Calculated properties

AlHCp adsorbed on Al-terminated γ-TiAl(110)
functional: rev-vdW-DF2
Bader charge on the adsorbate (net): -0.80 e
work-function difference between the surface with and without the adsorbate, one adsorbate per 1.37 nm²: -0.28 eV
highest harmonic wavenumber of the adsorbate: 3135 cm⁻¹

CH₃C(CH₂)CH₂ adsorbed on the Si-terminated (112) surface of tetragonal MoSi₂
functional: rev-vdW-DF2
Bader charge on the adsorbate (net): -1.62 e
work-function difference between the surface with and without the adsorbate, one adsorbate per 1.24 nm²: -0.35 eV
highest harmonic wavenumber of the adsorbate: 3000 cm⁻¹

CHC(C)O adsorbed on Mo(111)
functional: rev-vdW-DF2
Bader charge on the adsorbate (net): -2.21 e
work-function difference between the surface with and without the adsorbate, one adsorbate per 1.2 nm²: 0.02 eV
highest harmonic wavenumber of the adsorbate: 2990 cm⁻¹

Mo(NH₃)(CO) on Mo/N-terminated β-Mo₂N(001)
functional: rev-vdW-DF2
Bader charge on the adsorbate (net): -0.02 e
work-function difference between the surface with and without the adsorbate, one adsorbate per 1.08 nm²: -0.65 eV
highest harmonic wavenumber of the adsorbate: 3438 cm⁻¹